rutile TiO2, H–H complex (H_i–H_i), charge 0, spin 1, about C1 symmetry, nucleus: Ti with 6 O at 1.99 to 2.04 Å, 7.49 Å from the atom with the most spin by HSE06 (remark: hardly checked against measurements for such a metal; much of the isotropic part may be the PAW potential's error; the orbital term is left out, and may be large) → principal ⁴⁷Ti hyperfine value (smallest in size) 5.56 MHz, principal ⁴⁷Ti hyperfine value (middle in size) 10.7 MHz, principal ⁴⁷Ti hyperfine value (largest in size) 27.9 MHz, core-polarization part of the isotropic ⁴⁷Ti hyperfine coupling 23.6 MHz